Computed values

At the rev-vdW-DF2 level, GaB₅As₆ in Cm, No. 8 (remark: doubtful: it includes the strain energy of another functional's geometry) shows a ΔEf of 0.07 eV/atom.

At the PET-OMat-S (machine-learned potential) level, an Ag-on-Cd substitution in Cd₂Al₅ in I4/mmm, No. 139 (1 in 10) shows a substitution energy of -0.33 eV.

At the EAM (force field) level, AgAl5 in P2/m shows a mean atomic volume of 16.6 Å^3/atom.

According to DFT (r2SCAN), a freestanding sheet of 2H-NbS₂ (4 layers) has a workfunction of 6.24 eV.